r2SCAN meta-GGA gives SrO3 (Aea2) a calculated least direct gap of 2.88 eV.
r2SCAN meta-GGA gives Y3P2Se (P-3m1, #164) a phonon-limited resistivity at 300 K along the best direction in r2SCAN, with any correction for spin-orbit coupling of 12.91 μΩ cm.